| Formula | Space group | Theory | Remark | Energy of mixing from BaAg2Zn2 and BaPd2Zn2 in the I4/mmm structure [meV/atom] |
|---|---|---|---|---|
| orthorhombic Ba<sub>2</sub>AgPd<sub>3</sub>Zn<sub>4</sub> | C222 | DFT (PBEsol) | doubtful: the cell and its end members may not have kept one structure | 9.667 |